DFT results

B1WC predicts that monoclinic bismuth tungstate [C2/m, monoclinic] (-3% uniaxial strain along [010]) has a calculated band gap of 3.10 eV.
HSE06+D3(BJ) gives monoclinic SnZrHf2S8 [P2/m, monoclinic] a calculated band gap of 1.16 eV.
PBEsol+D3(BJ) gives Li2Au2SeS [C2/m] (-0.5% biaxial strain in the (010) plane) a calculated band gap of 0.96 eV.
GGA-PBEsol gives InAl3NSb3 [R3m] a calculated band gap of 0.00 eV.